DFT results

Tl₂Ba₅Mn₅S₁₂O₄₈(-111) surface (P1, No. 1)
functional: r2SCAN+U
remark: may be polar
surface energy: 0.43 J/m²

InGeTe₂(10-11) surface (R-3m, No. 166)
functional: r2SCAN+rVV10
surface energy: 0.41 J/m²

BeGe (P213), (100) surface
functional: r2SCAN meta-GGA
remark: perhaps lowered by a distortion
surface energy: 0.02 J/m²

Ba3Ru2O6(O2)3 (C2/m), (001) surface
functional: r2SCAN meta-GGA
remark: perhaps lowered by a distortion
surface energy: 0.24 J/m²

InLa₂RbGeTe₂(0001) surface (P6₃/mmc, No. 194)
functional: r2SCAN+rVV10
surface energy: 0.50 J/m²

AlBiO₃(010) surface (Pmc2₁, No. 26)
functional: r2SCAN meta-GGA
surface energy: 0.85 J/m²

ZnOsWMg(100) surface (F-43m, No. 216)
functional: r2SCAN meta-GGA
surface energy: 2.03 J/m²

AlBe₂CuO₄(10-13) surface (P-3m1, No. 164)
functional: r2SCAN meta-GGA
surface energy: 1.66 J/m²

ReCr₄B₃(101) surface (I4/mcm, No. 140)
functional: r2SCAN meta-GGA
surface energy: 3.00 J/m²

MgSr₃GeTe₂(001) surface (P4/nmm, No. 129)
functional: r2SCAN+rVV10
surface energy: 0.39 J/m²

TaKP₂(101) surface (I-42d, No. 122)
functional: r2SCAN meta-GGA
remark: perhaps lowered by a distortion
surface energy: 0.39 J/m²

HfZrO4 (P212121), (110) surface
functional: r2SCAN meta-GGA
surface energy: 1.65 J/m²

La₄K₄Cs₈H₃F₂₁(010) surface (P-1, No. 2)
functional: r2SCAN meta-GGA
surface energy: 0.29 J/m²

Al₂BeC₂(111) surface (I-42d, No. 122)
functional: DFT (PBEsol)
remark: may be polar
surface energy: 2.30 J/m²

LuAlO3 (P21/m), (111) surface
functional: r2SCAN meta-GGA
surface energy: 1.45 J/m²

Ba3Rh2O9 (R-3c), (11-20) surface
functional: r2SCAN meta-GGA
surface energy: 0.65 J/m²

CaCuAl (Imma), (011) surface
functional: r2SCAN meta-GGA
surface energy: 0.93 J/m²

Co2As2TeSe (P21), (100) surface, no spin
functional: r2SCAN+rVV10
surface energy: 1.16 J/m²

CaP₂O₆N₂H₆(100) surface (P2₁/c, No. 14)
functional: r2SCAN+rVV10
surface energy: 0.78 J/m²

ScNiCu2 (Pmmn), (101) surface, no spin
functional: r2SCAN meta-GGA
surface energy: 1.75 J/m²

stannite Cu2ZnGeS4 (I-42m), (112) surface
functional: r2SCAN meta-GGA
remark: may be polar
surface energy: 0.59 J/m²

LaLi₃N₂(111) surface (I-42d, No. 122)
functional: r2SCAN meta-GGA
remark: perhaps lowered by a distortion
surface energy: 0.34 J/m²

Pd₅Sb₃(22-1) surface (C2/c, No. 15)
functional: r2SCAN meta-GGA
remark: perhaps lowered by a distortion
surface energy: 0.70 J/m²

InMoP₃O₁₂(01-12) surface (R-3, No. 148)
functional: r2SCAN meta-GGA
surface energy: 0.70 J/m²